Calculations on trigonal RbCdTlCl₆ [P312, No. 149] with r2SCAN+SOC yield an E_f of -1.4 eV per atom.

Calculations on orthorhombic titanium orthosilicate [C222₁, No. 20] with DFT (PBEsol) yield an E_f of -2.9 eV per atom.

Calculations on Na2CdSiS2Se2 [Fmm2] with hybrid DFT (HSE06) yield an E_f of -0.9 eV per atom.

Calculations on orthorhombic Sc₂HfTe₄ [Cmmm, No. 65] with DFT (PBEsol) yield an E_f of -1.1 eV per atom.

With DFT (r2SCAN), we obtain for orthorhombic Mg₇S₃Te₄ [Imm2, No. 44] an E_f of -1.3 eV per atom.

Calculations on monoclinic LuO₂ [C2/m, No. 12] with DFT (r2SCAN) yield an E_f of -3.2 eV per atom.

Calculations on tetragonal LuSb₂O₄Cl [P4/mmm, No. 123] with MS0 yield an E_f of -2.1 eV per atom.

With PBEsol+D3(BJ), we obtain for NaBeAs [P-6m2] an E_f of -0.3 eV per atom.